Task: estimate the ωB97X-D3(BJ) result for the transition state of the gas-phase ligand metathesis of WOF₄ with BH₃ yielding WH(O)F₃ and BH₂F (singlet path, step 2 of 2).
Answer: W-F distance (bond that the reaction breaks) 2.60 Å, W-F Mayer bond order (bond that the reaction breaks) 0.09, B-H distance (bond that the reaction breaks) 2.58 Å, B-H Mayer bond order (bond that the reaction breaks) 0.00, W-H distance (bond that the reaction forms) 1.73 Å and W-H Mayer bond order (bond that the reaction forms) 0.92

Task: estimate the harmonic transition-state theory on optB88-vdW//rev-vdW-DF2 result for the reaction PH2* → PH* + H* on Ni/Si-terminated NiSi(010) (axes b < a < c) (remark: the same calculation in rev-vdW-DF2 missed its lab check on barriers).
Answer: log10 of the forward rate constant in s⁻¹ (200 °C) 11.0, log10 of the forward rate constant in s⁻¹ (300 °C) 11.3, log10 of the forward rate constant in s⁻¹ (400 °C) 11.6 and log10 of the backward rate constant in s⁻¹ (300 °C, per site at unit coverages) 6.1

Q: What does DFT-LDA give for wurtzite AlN co-doped with Ca (8.33% of cation sites) and Hf (8.33% of cation sites) ((0001) film at 0% biaxial strain, one quasi-random Al40Ca4Hf4N48 cell, single domain) (remark: the same calculation in r2SCAN+rVV10 missed its lab check)?
A: The piezoelectric constant d33,f of a clamped film (along its normal) is 6.92 pm/V.

Task: estimate the DFT (PBEsol) result for the band of the antisymmetric Hf-F stretch of F bonded to two Hf (mixed with the skeletal bend at Hf bonded to five F and O; one mode per cell) on amorphous HfO2 with 6.7 F per nm² (1.2 nm² cell) (remark: not checked against measurements; one small patch, and a learned potential made the glass; rough, from few k-points).
Answer: infrared intensity (per cell, summed over both in-plane directions) 8.0 km/mol

Task: estimate the transition-state theory on rev-vdW-DF2//r²SCAN+rVV10 result for the reaction Mo(NMe2)4 → Mo(NMe2)3* + NMe2* (Mo(NMe2)4 = tetrakis(dimethylamido)molybdenum) at a full inhibitor layer of acetic acid (bound by AcOH → C2H3O* + O* + ½ H2; 3.9 per nm²) on clean (110) facet of Mo (1.54 nm² cell, gas at 10 Pa) (remark: not checked against measurements; from a constrained structure, not a true saddle; the adsorbed precursor is ionized, so this holds only at about one per cell; the inhibitors move aside, over an unknown barrier; the product can fall back, so it assumes a further step that takes 1 s; the top may be a constrained point on the way into the layer; with estimated vibrations).
Answer: log10 of the net rate per site in s⁻¹, ignoring competing reactions (150 °C) -15.7, log10 of the net rate per site in s⁻¹, ignoring competing reactions (250 °C) -16.1 and log10 of the net rate per site in s⁻¹, ignoring competing reactions (350 °C) -16.2

Task: estimate the PBEsol on r²SCAN+rVV10 geometries result for a ferroelectric Pca2_1 Hf₀.₅Zr₀.₅O₂(111) film sandwiched between Ru(0001) electrodes under short-circuit conditions (6 cation planes thick, ordered alloy, hcp Ru strained to fit the film, abrupt single-domain model, polarization counted from cubic fluorite, with Nb in place of all the outermost cations and 1/2 O added for each outermost cation at its top interface, polarized away from the top interface) (remark: not checked against measurements).
Answer: shift of the top interface's electron barrier from the stoichiometric interface's -0.33 eV

Q: What does transition-state theory on rev-vdW-DF2//r²SCAN+rVV10 give for tetrakis(dimethylamido)molybdenum adsorbed on clean (0001) facet of Co (0.84 nm² cell, gas at 10 Pa) (remark: this method missed its lab check on desorption; crowded by its periodic images)?
A: The log10 of the equilibrium fractional coverage by the intact molecule, ignoring reactions (250 °C) is 0.0.

Task: estimate the ωB97X-D3(BJ) result for gaseous AlCl2(NEtMe)⁺ (doublet, cation of: dichloro(ethylmethylamido)aluminium).
Answer: Al-Cl distance (center to ligand) 2.040 Å, Al-N distance 1.907 Å, Cl-Al-Cl angle 133 degrees and Cl-Al-N angle 113 degrees

Q: What does B3LYP-D4/C-PCM give for the second intermediate in the aqueous cleavage of the Si-Si bond of SiF2-Si on an edge of a ten-atom cage cut from silicon and capped with H, as on a (100) face (a cluster model of silicon) by water (3 further explicit waters, in pure water, associative path; at this point: with the bond broken and a new group on the center)?
A: The Si-Si distance (bond to the leaving group) is 4.218 Å, the Si-O distance (new bond) is 1.626 Å and the angle between the new bond and the bond to the leaving group is 40 degrees.

Task: estimate the HSE06 hybrid DFT result for monoclinic (P21/c) ZrO2 with Ti on 9.38% of the cation sites (stress-free, one quasi-random Zr29Ti3O64 cell).
Answer: mean static permittivity (at fixed strain) 21.2, lowest principal static permittivity (at fixed strain) 16.8, middle principal static permittivity (at fixed strain) 21.8 and highest principal static permittivity (at fixed strain) 25.0

Q: What does r²SCAN+rVV10 give for a stack of α-In2Se3 (fourfold side down), α-In2Se3 (fourfold side down) and α-In2Se3 (fourfold side up) (bottom to top) in AbBcA CaAbC BaCcB stacking (sites lettered from the bottom, anions in capitals) (remark: not checked against measurements)?
A: The lattice constant (fixed at the lone layer's) is 4.028 Å and the magnitude of the electrostatic potential step across a lone α-In2Se3 layer on this lattice is 1.364 V.

Task: estimate the r²SCAN on HSE06 geometries result for substitutional vanadium in diamond cubic Si (charge -1, spin 1, about Td symmetry, nucleus: Si with 3 Si at 2.34 Å and 1 V at 2.45 Å, 2.45 Å from the atom with the most spin, mean of 4 alike).
Answer: net spin on the atom (in its Voronoi cell) -0.027 electrons

Task: estimate the B2GP-PLYP-D3(BJ)//ωB97X-D3(BJ) result for gaseous GaH2(NEtMe) (name: (ethylmethylamido)dihydridogallium) (remark: not checked against measurements).
Answer: adiabatic ionization energy 7.80 eV

Q: What does ωB97M-V//r²SCAN+rVV10 give for imidazole adsorbed on α-cristobalite SiO2(101) with 2.4 OSiMe3 and 2.4 OH per nm² (coverage 0.61 per nm², intact) (remark: not checked against measurements; one of several forms of this termination)?
A: The adsorption energy (negative if bound) is -0.89 eV.

Task: estimate the r²SCAN+rVV10 result for antipolar orthorhombic (Pbca) Hf0.5Zr0.5O2 with La on 3.12% of the cation sites, Ga on 3.12% of the cation sites and compensating vacancies on 1.56% of the O sites (stress-free, one quasi-random Hf15Zr15LaGaO63 cell) (remark: not checked against measurements).
Answer: energy relative to the polar Pca21 phase -18.0 meV per formula unit

Task: estimate the r²SCAN+rVV10 result for a shorted capacitor of polar (Pca21) Hf0.5Zr0.5O2 (001) between IrAl(110) electrodes (8 cation planes thick, ordered alloy, CsCl-type IrAl strained to fit the film, abrupt single-domain model, polarization counted from cubic fluorite) (remark: not checked against measurements).
Answer: out-of-plane electric field in the film (negative if it opposes the polarization) 0.0 MV/cm